Calculated properties

V_O+S near the interface of the HfO2/SiO2/Si(001) stack, a-SiO2 region, 0.1 Å from interface 1 (top face of Si(001) facing SiO2) | HISS (remark: one site in one model; one charge is only metastable; the defect moves or rebonds away from this site; includes a wider rearrangement of the stack; the same calculation in HSE06 missed its lab check) | +2/0 CTL with respect to the VBM of Si -1.04 eV | +1/0 CTL with respect to the VBM of Si -2.50 eV
O vacancy with added H near the SiO2/Si(001) interface, located in Si, interface 1 at a distance of 0.3 Å | DFT-r2SCAN (remark: one site in one model; its depth differs with its charge; the same calculation in HSE06 missed its lab check) | +1/0 CTL with respect to the VBM of Si 0.42 eV